Simulation summary

minium (Pb3O4), boron replacing oxygen (BO) (site 1 of 2), sublattice concentration 1/16 | AM05 | calculated ε(lowest unoccupied) − ε(highest occupied): 0.044 eV
Y2ScInN4 (100) surface in Pmm2, d_slab = 11.9 Å | MACE-MPA-0 (machine-learned potential) | E_surf: 0.9 J/m2
CaZnSb2 in C2/m, aluminum replacing zinc (AlZn), sublattice concentration 1/8 | vdW-DF2 | calculated ε(lowest unoccupied) − ε(highest occupied): 0.000 eV
Cu4Mg2SiGeS8 in Amm2 | HSE06 hybrid DFT | calculated VBM–CBM gap: 2.4 eV
Ag2ZnGeSe4 in C2 | HSE06 hybrid DFT | volume per atom: 25 A^3/atom
Ca2MgPd3Sb4 in P-4m2, scandium replacing calcium (ScCa), sublattice concentration 1/8 | SG4 (remark: doubtful: it includes the strain energy of another functional's geometry) | substitution energy: 0.8 eV
Sc3GeS2, (001)-oriented slab, around 11 Å thick, {110} surface in the parent cubic setting, substitutional Al on the outermost Sc sites | DFT (PBEsol) | electronic density of states near the Fermi level (within about 0.2 eV): 0.423 states/eV per atom
LaYAgZn in P4mm, neutral Ag interstitial, 32-atom cell, from the pure elements | r2SCAN meta-GGA | energy of formation: 1.3 eV
Pt2PdTe6, (11-20)-oriented slab, t_film ≈ 10 Å, surface ∥ parent {10-10}_hex | DFT (PBEsol) | vacuum work function: 4.9 eV
Ni4CuAl5 (110) surface in P4/mmm, d_slab = 8.2 Å | MACE-MPA-0 (machine-learned potential) | E_surf: 1.4 J/m2
Sr2CaIn2As4 in C2/m | DFT (PBEsol) | GH: 21.52 GPa | VRH-averaged elastic modulus E: 55.50 GPa | Poisson's ratio (Voigt–Reuss–Hill average): 0.290 | aggregate compressional wave velocity VP: 3.736 km s⁻¹ | polycrystalline shear wave velocity: 2.033 km s⁻¹ | Debye temperature from elastic constants: 226.8 K
LiGaSeS in I212121 | HSE06 hybrid DFT | avg. distance from Se to its 4 NNs: 2.467 Å
Ca2Pd3AuSi4 in P-4m2, neutral Ca vacancy, 40-atom cell, from the pure elements | SevenNet-l3i5 (machine-learned potential) | energy of formation: 3.0 eV
WIrCo2 in Cmcm, (110) surface, 9.1 Å film | MACE-MPA-0 (machine-learned potential) | E_surf: 2.6 J/m2
1T-PtSe2, 2D sheet, 1-layer-thick film | DFT-LDA | ionisation energy: 5.9 eV
Rb4Au2O (010) surface in C2/m, d_slab = 8.7 Å | HISS+SOC | ionisation energy: 3.3 eV